{"compound": "tetragonal B2 Ta3", "space_group": "P4/mbm, tetragonal", "system": "(100)-oriented surface, film 12.4 angstroms in thickness", "method": "GGA-PBE", "E_surf [J/m²]": 3.34}
{"compound": "tetragonal Ge1 Ni1 Pt1", "space_group": "I-4m2, tetragonal", "method": "revPBE", "DOS within ~0.4 eV of EF [states/eV per atom]": 0.380}
{"compound": "B1 cadmium monosulfide", "system": "(110)-oriented surface, film 5.7 angstroms in thickness", "method": "WC", "remark": "doubtful: it includes the strain energy of another functional's geometry", "E_surf [J/m²]": 0.82}
{"compound": "hcp elemental magnesium", "system": "neutral interstitial H, periodic cell with 36 atoms", "method": "r2SCAN+rVV10", "DOS within ~0.4 eV of EF [states/eV per atom]": 0.345}